Calculated properties

Compound & System & Method & Remark & Binding energy versus interstitial H 5.3 Å into amorphous In3GaZn2O8, positive if bound, p-type limit with E_F at the a-In3GaZn2O8 VBM [eV] & H binding energy relative to interstitial H 5.3 Å into a-In3GaZn2O8, positive if bound, E_F at midgap of a-In3GaZn2O8 [eV] & H dissociation energy to interstitial H 5.3 Å into a-In3GaZn2O8, E_F at the CBM of a-In3GaZn2O8 [eV] \\
\hline
In-site W with added H close to the a-Al2O3/a-In3GaZn2O8 interface & 2.5 Å into the amorphous In3GaZn2O8 from interface 1 & DFT-r2SCAN & one site in one model; includes a wider rearrangement of the stack; its depth differs with its charge; not checked against measurements & 0.28 & 0.28 & 0.28 \\